Simulation summary

Q: What does HSE06+D3(BJ) give for W4Ta2PS9Se2 [P1] (far pair) (remark: doubtful: it includes the strain energy of another functional's geometry)?
A: The energy change ΔE on forming the pair from isolated defects is 0.036 eV.